Calculated properties

ScIn$_{2}$Ga (P4/mmm) / DFT (r2SCAN) / Fermi-level DOS projected onto Sc 3d orbitals (per eV per Sc atom): 0.66 / Fermi-level DOS projected onto In 5s orbitals (per eV per In atom): 0.090 / Fermi-level DOS projected onto In 5p orbitals (per eV per In atom): 0.23 / Fermi-level DOS projected onto Ga 4s orbitals (per eV per Ga atom): 0.16 / Fermi-level DOS projected onto Ga 4p orbitals (per eV per Ga atom): 0.25
Y$_{3}$MnGa$_{3}$ (C2/m) / DFT (r2SCAN) / Fermi-level DOS projected onto Y 4d orbitals (per eV per Y atom): 0.61 / Fermi-level DOS projected onto Mn 3d orbitals (per eV per Mn atom): 0.34 / Fermi-level DOS projected onto Ga 4s orbitals (per eV per Ga atom): 0.013 / Fermi-level DOS projected onto Ga 4p orbitals (per eV per Ga atom): 0.31
NiIr8 (I4/mmm) / DFT (r2SCAN) / Fermi-level DOS projected onto Ni 3d orbitals (per eV per Ni atom): 1.08 / Fermi-level DOS projected onto Ir 5d orbitals (per eV per Ir atom): 1.01
TiIrIn (C2/m) / DFT (r2SCAN) / Fermi-level DOS projected onto Ti 3d orbitals (per eV per Ti atom): 0.72 / Fermi-level DOS projected onto Ir 5d orbitals (per eV per Ir atom): 0.31 / Fermi-level DOS projected onto In 5s orbitals (per eV per In atom): 0.10 / Fermi-level DOS projected onto In 5p orbitals (per eV per In atom): 0.45
Pd$_{5}$Au$_{6}$ (Cmmm) / DFT (r2SCAN) / Fermi-level DOS projected onto Pd 4d orbitals (per eV per Pd atom): 0.67 / Fermi-level DOS projected onto Au 5d orbitals (per eV per Au atom): 0.27
MgZr$_{2}$Ir$_{2}$ (P4/mbm) / DFT (r2SCAN) / Fermi-level DOS projected onto Zr 4d orbitals (per eV per Zr atom): 0.92 / Fermi-level DOS projected onto Ir 5d orbitals (per eV per Ir atom): 0.35
Pd2SbTe3 (P-3m1) / DFT (r2SCAN) / Fermi-level DOS projected onto Pd 4d orbitals (per eV per Pd atom): 0.28 / Fermi-level DOS projected onto Sb 5s orbitals (per eV per Sb atom): 0.045 / Fermi-level DOS projected onto Sb 5p orbitals (per eV per Sb atom): 0.66 / Fermi-level DOS projected onto Te 5s orbitals (per eV per Te atom): 0.034 / Fermi-level DOS projected onto Te 5p orbitals (per eV per Te atom): 0.46
Sr$_{2}$Au$_{4}$ZnIn$_{3}$ (P-4m2) / DFT (r2SCAN) / Fermi-level DOS projected onto Sr 4d orbitals (per eV per Sr atom): 0.61 / Fermi-level DOS projected onto Au 5d orbitals (per eV per Au atom): 0.086 / Fermi-level DOS projected onto Zn 3d orbitals (per eV per Zn atom): 0.006 / Fermi-level DOS projected onto In 5s orbitals (per eV per In atom): 0.062 / Fermi-level DOS projected onto In 5p orbitals (per eV per In atom): 0.71
Rb6NbI12 (R-3) / r²SCAN+rVV10 / Fermi-level DOS projected onto Nb 4d orbitals (per eV per Nb atom): 0.12 / Fermi-level DOS projected onto I 5p orbitals (per eV per I atom): 1.17
La$_{6}$AgSn (I4/mmm) / DFT (r2SCAN) / Fermi-level DOS projected onto La 5d orbitals (per eV per La atom): 0.78 / Fermi-level DOS projected onto La 4f orbitals (per eV per La atom): 0.075 / Fermi-level DOS projected onto Ag 4d orbitals (per eV per Ag atom): 0.039 / Fermi-level DOS projected onto Sn 5s orbitals (per eV per Sn atom): 0.021 / Fermi-level DOS projected onto Sn 5p orbitals (per eV per Sn atom): 0.30
Ag$_{5}$ZnGa$_{2}$ (Pbam) / DFT (r2SCAN) / Fermi-level DOS projected onto Ag 4d orbitals (per eV per Ag atom): 0.055 / Fermi-level DOS projected onto Zn 3d orbitals (per eV per Zn atom): 0.007 / Fermi-level DOS projected onto Ga 4s orbitals (per eV per Ga atom): 0.13 / Fermi-level DOS projected onto Ga 4p orbitals (per eV per Ga atom): 0.50
AuIBr3 (P1) / r²SCAN+rVV10 / Fermi-level DOS projected onto Au 5d orbitals (per eV per Au atom): 0.035 / Fermi-level DOS projected onto I 5p orbitals (per eV per I atom): 0.29 / Fermi-level DOS projected onto Br 4p orbitals (per eV per Br atom): 0.035